Calculated properties

Meep, on r2SCAN gives WNiB [Pnma] (gap: HSE06) a best focus (BF) difference between two pitches on the photomask of 6.3 nm and a contrast of the reticle's dense line/space pattern of 94.4 %. Meep, on r2SCAN predicts that BaLaIr2Si6 [P4mm] (gap: HSE06) has a best focus (BF) difference between two pitches on the photomask of 7.3 nm and a contrast of the reticle's dense line/space pattern of 94.1 %.